| Formula | Symmetry | System | Method | Remark | Result |
|---|---|---|---|---|---|
| ZrAl | Cmcm | O at a vacancy of Al near Al on Zr's site | RPBE + defect scattering theory | not checked against measurements; may depend on the cell's size | residual resistivity in the dilute limit (averaged over directions) 80.9 μΩ cm per at.% |
| Al$_2$Y | Fd-3m | added Y atom, in an Al site, the original Al pushed off it | PBEsol + defect scattering theory | not checked against measurements; less reliable, as a host atom has left its site | residual resistivity in the dilute limit 70.9 μΩ cm per at.% |
| CoSi2 | Fm-3m | Al on Si's site near Si on Co's site | r2SCAN + defect scattering theory | not checked against measurements | residual resistivity in the dilute limit 7.04 μΩ cm per at.% |
| Ni$_5$Al$_3$ | Cmmm | added Al atom, on the Ni sublattice, displacing the host Ni, axes chosen with a < b | LAK + defect scattering theory | not checked against measurements; less reliable, as a host atom has left its site; may depend on the cell's size | residual resistivity in the dilute limit (averaged over directions) 51.8 μΩ cm per at.% |
| Pt$_2$Al$_3$ | P-3m1 | vacancy–N defect pair (V$_\text{Al}$–N$_\text{i}$), Al(1a) vacancy | PBEsol + defect scattering theory | not checked against measurements; only metastable, as the same atoms are lower as a pair | residual resistivity in the dilute limit (averaged over directions) 50.3 μΩ cm per at.% |
| Al$_5$W | P6$_3$22 | vacancy–O defect pair (V$_\text{Al}$–O$_\text{i}$), vacancy on the 2d Al site, in a hole beside the vacant site | LAK + defect scattering theory | not checked against measurements; only the initial slope, as a whole at.% may add far less; probably only metastable against splitting into two defects | residual resistivity in the dilute limit (averaged over directions) 49.6 μΩ cm per at.% |
| Ni$_2$Al$_3$ | P-3m1 | F at a vacancy of Ni near Ni on Al's site, in place of one Al atom on the 2d site | PBEsol + defect scattering theory | not checked against measurements; another form has nearly the same energy | residual resistivity in the dilute limit (averaged over directions) 35.0 μΩ cm per at.% |
| Al$_3$Li | Pm-3m | defect formed when N substituted on the Al site rearranges | RPBE + defect scattering theory | not checked against measurements; a host atom left its site as it relaxed; another form has nearly the same energy | residual resistivity in the dilute limit 12.0 μΩ cm per at.% |
| ZrSi$_2$ | Cmcm | vacancy–N defect pair (V$_\text{Si}$–N$_\text{i}$), vacancy on the 4c Si site whose nearest neighbor is Si at 2.39 Å, in a hole beside the vacant site | PBEsol + defect scattering theory | not checked against measurements | residual resistivity in the dilute limit (averaged over directions) 59.7 μΩ cm per at.% |
| Al$_3$Lu | Pm-3m | vacancy–O defect pair (V$_\text{Al}$–O$_\text{i}$), in a hole beside the vacant site | RPBE + defect scattering theory | not checked against measurements; another form may be the real one | residual resistivity in the dilute limit 18.4 μΩ cm per at.% |
| Al$_3$Nb | I4/mmm | vacancy–N defect pair (V$_\text{Al}$–N$_\text{i}$), Al vacancy at Wyckoff 2b, D0_22 structure | LAK + defect scattering theory | not checked against measurements; only the initial slope, as a whole at.% may add far less; may not be converged with the cell's size | residual resistivity in the dilute limit (averaged over directions) 46.1 μΩ cm per at.% |
| CaSi | Cmcm | vacancy–O defect pair (V$_\text{Ca}$–O$_\text{i}$), in a hole beside the vacant site | r2SCAN + defect scattering theory | not checked against measurements | residual resistivity in the dilute limit (averaged over directions) 64.1 μΩ cm per at.%; residual resistivity in the dilute limit (along a) 75.0 μΩ cm per at.%; residual resistivity in the dilute limit (along b) 77.7 μΩ cm per at.%; residual resistivity in the dilute limit (along c) 39.7 μΩ cm per at.% |
| Al$_6$Re | Cmcm | vacancy–C defect pair (V$_\text{Re}$–C$_\text{i}$) | PBEsol + defect scattering theory | not checked against measurements; only the initial slope, as a whole at.% may add far less; a host atom left its site as it relaxed; may depend on the cell's size | residual resistivity in the dilute limit (averaged over directions) 182 μΩ cm per at.% |
| Al$_2$Ti | Cmmm | vacancy–O defect pair (V$_\text{Al}$–O$_\text{i}$), vacant Al 4j position, a axis shorter than b | r2SCAN + defect scattering theory | not checked against measurements | residual resistivity in the dilute limit (averaged over directions) 38.8 μΩ cm per at.%; residual resistivity in the dilute limit (along a) 29.5 μΩ cm per at.%; residual resistivity in the dilute limit (along b) 36.0 μΩ cm per at.%; residual resistivity in the dilute limit (along c) 51.0 μΩ cm per at.% |